Formula  Space group  System  Functional  Remark  Result
the reaction Hf(N(CH3)2)3(Cp)* → Hf(cyclo[CCHCHCHCH])(N(CH3)2)3* + H* on Hf/N-terminated HfN(100)  -  -  harmonic transition-state theory on r²SCAN+rVV10//rev-vdW-DF2  the same calculation in rev-vdW-DF2 missed its lab check on barriers; an adsorbate's ring lies on the surface, and has nearly left its metal  log10 of the site-normalized backward rate constant in s⁻¹ at unit coverages, 300 °C -7.7
amorphous In-Ga oxide (In:Ga = 1:1)  -  O atom (bonded to 3 In; 3.95 Å from the defect) at an O vacancy holding one H (charge -1; as H on metal; the missing O was bonded to 4 In; nearest metals In at 2.0 Å, In at 2.1 Å, In at 2.3 Å, In at 2.4 Å and In at 3.8 Å)  LAK on r²SCAN geometries  such values missed their lab check; a learned potential made the glass; it may ionize in a larger cell; metals trap two of the electrons, and in HSE06 such forms are almost never as stable as charge +1  C_Q (e²qQ/h) of ¹⁷O 4.59 MHz
amorphous Al₂O₃ on an amorphous InGaZnO₄ substrate  -  Al atom (bonded to 4 O at 1.74 to 2.15 Å and 1 S at 2.35 Å; bonded to the added S; 3.3 Å into the amorphous Al2O3 from the interface) at an O vacancy with added S (charge +2; 5.6 Å into the amorphous Al2O3 from the interface) in a stack  HSE06  one small model of the interface; includes a wider rearrangement of the stack  IAO partial charge on Al in the ground state 1.17 e
gas-phase dissociative electron attachment e⁻ + TiCl3(hmds) → TiCl2(hmds)⁻ + Cl  -  hmds: bis(trimethylsilyl)amido  r²SCAN-D4//ωB97X-D3(BJ)  not checked against measurements  thermochemical reaction threshold ΔE(0 K) 3.00 eV
amorphous In-Zn mixed oxide with a molar In-to-Zn ratio of 5:1  -  O atom (bonded to 3 In and 1 Zn; 2.70 Å from the defect) at an O vacancy with one H 2.8 Å away (charge -1; as H on metal; the missing O was bonded to 3 In; the metals nearest to the vacant site are In at 1.5 Å, In at 1.9 Å, In at 2.3 Å, In at 2.8 Å and In at 3.4 Å)  LAK on r²SCAN geometries  such values missed their lab check; a learned potential made the glass; metals trap two of the electrons, and in HSE06 such forms are almost never as stable as charge +1  C_Q (e²qQ/h) of ¹⁷O -1.69 MHz
NbC  Fm-3m, #225  under [111] uniaxial tensile stress  r²SCAN  not checked against measurements; in r2SCAN an instability sets in before the peak  engineering strain at the peak of the tensile stress–strain curve 32.5 %
baddeleyite-type HfO₂  -  tungsten–hydrogen defect pair (W_Hf–Hᵢ), N↑ − N↓ equivalent to 2 μB at q = -1 and 1 μB at q = -2, higher-lying local minimum at q = -2  DD-r²SCAN  the host also self-traps holes; such values missed their lab check  emission FWHM at 0 K for hole capture in charge state -2 0.52 eV
gas-phase dissociative electron attachment e⁻ + NbF5(NCMe) → NbF4(NCMe)⁻ (rearranged) + F  -  NCMe: acetonitrile  PBE0-D3(BJ)//ωB97X-D3(BJ)  not checked against measurements  thermochemical reaction threshold ΔE(0 K) 2.90 eV
Ta  Im-3m, #229  Ar solute substituting for Ta at the screw dislocation with Burgers vector 1/2⟨111⟩, b = 1/2⟨111⟩, line direction ⟨111⟩, defect spacing of 8.5 Å along the line  PBEsol  -  d_NN(Ar) in the bulk 2.61 Å; Löwdin atomic charge on Ar (bulk) 0.53 e
a-In–Ga–Zn–O with cation ratio In:Ga:Zn = 5:1:6  -  Ga atom (with a share of the trapped electrons; neighbours O at 1.91, 1.93 and 1.98 Å; nearest metal Zn at 2.42 Å; 1.71 Å from the defect) at an O vacancy with one H 2.0 Å away (charge -1; as H on metal; the missing O was bonded to 1 In, 1 Ga and 1 Zn; the metals nearest to the vacant site are Zn at 1.6 Å, Ga at 1.7 Å, In at 2.3 Å, Zn at 3.4 Å and In at 3.4 Å)  HSE06 ΔSCF on r²SCAN geometries  not checked against measurements; a learned potential made the glass; it may ionize in a larger cell; metals trap two of the electrons, and in HSE06 such forms are almost never as stable as charge +1; without the cell's charged background, about 0.2 eV higher per unit of positive charge  ΔBE(Ga 2p) relative to the Ga mean in the defect-free film -0.95 eV
initially bare InP(110), after adsorbing 2.7 N per nm²  -  reaction 1/2 N2(g) → N(surface), 1.47 nm² cell  HSE06//r²SCAN+rVV10  r2SCAN+rVV10 missed its lab check on metals; a rebuilt layer, which a real surface needn't reach  avg. reaction energy, zero to current coverage 0.29 eV; average reaction energy from 1.4 per nm² to this coverage -0.26 eV
clean Cu(111)  -  N atom (bonded to 2 C and Zr; N-C 1.44 to 1.45 Å, N-Zr 2.05 Å) of intact adsorbed Zr(NMe2)4, surface coverage 0.67 nm⁻²  r²SCAN ΔSCF on r²SCAN+rVV10 geometries  its lab check passed, but had no case like this  E_B(N 1s) (E_F = 0, calibrated to one experimental line) 397.92 eV
Cu3Al  Pmmn  free-standing 0.76 nm diameter [100] nanowire, with the a axis shorter than b, 16 atoms per repeat, as Al4Cu12  r²SCAN  this method missed its lab check on elements' work functions  work function 4.62 eV
first transition state in the aqueous cleavage of the Si-O bond of SiF3-OTi(OH)3 (a cluster model of a silicate of Ti) by water  -  3 further explicit waters, in pure water, associative path; at this point: Si-O forms and H transfer  ωB97M-V/SMD//B3LYP-D4  -  Si(central)–O(leaving) Wiberg index 0.79; IAO atomic charge at the Si centre 2.01 e; intrinsic atomic orbital (IAO) charge of the departing oxygen -0.96 e; Wiberg index of the developing Si···O bond 0.41
one additional H atom incorporated in an amorphous TaC matrix  -  in one cell, at the highest saddle of the easiest endless path, with nearby atoms C 1.44, Ta 1.86, Ta 1.88 Å away  r²SCAN  a learned potential made the glass  H Bader charge -0.30 e; estimated partial volume per H atom 2.6 Å^3; largest displacement of any host atom (here Ta) 0.17 Å
a-In–Ga–Zn–O with cation ratio In:Ga:Zn = 1:2:1  -  O atom (bonded to 2 Ga and 1 Zn; to 2 Ga and 2 Zn without the defect; 3.46 Å from the defect) at an O vacancy with one H 3.3 Å away (charge -1; as H on metal; the missing O was bonded to 2 Ga and 1 Zn; the metals nearest to the vacant site are In at 1.5 Å, Ga at 1.8 Å, Zn at 2.1 Å, In at 3.2 Å and Ga at 3.3 Å)  r²SCAN  not checked against measurements; a learned potential made the glass; metals trap two of the electrons, and in HSE06 such forms are almost never as stable as charge +1; without the cell's charged background, about 0.2 eV higher per unit of positive charge; with the core hole its sign may differ  initial-state O 1s core-level binding energy shift relative to the O average in the defect-free film -0.08 eV; O 1s binding energy shift without final-state effects, relative to the same atom in the absence of the defect -0.24 eV